Task: estimate the r²SCAN on HSE06 geometries result for a nitrogen–scandium defect pair (N_O–Sc_Hf) in baddeleyite-type HfO₂ (charge +1, spin 1/2, on the O site with 3 Hf at a mean 2.08 Å, about C1 symmetry, nucleus: Hf with 7 O at 2.03 to 2.25 Å, 3.09 Å from the atom with the most spin) (remark: the isotropic part lacks core polarization).
Answer: A_iso(¹⁷⁷Hf) 26.9 MHz and dipolar ¹⁷⁷Hf hyperfine coupling constant T (A∥ = a_iso + 2T) 2.43 MHz